* α-quartz SiO2 in P3221, C_Si-V_O pair, charge +2, C1 symmetry, local vibrational mode: the highest of 2 found about its light atoms, mainly a stretch of O-C: HSE06 at r2SCAN's lattice (remark: its lab check passed, but had no case like this; further local modes may be missing) harmonic wavenumber 1582 cm-1
* Cl-capped (001) face of silicon with 2×1 periodicity, band of the antisymmetric deformation of GeH3 bonded to Ge (2 modes per cell) at the reacting site after the step GeH4(g) + Cl* → GeH3* + HCl(g) (at a surface Ge atom next to Si), supercell cross-section 2.4 nm²: rev-vdW-DF2 (remark: the product may have lower forms) harmonic wavenumber (intensity-weighted mean) 838 cm-1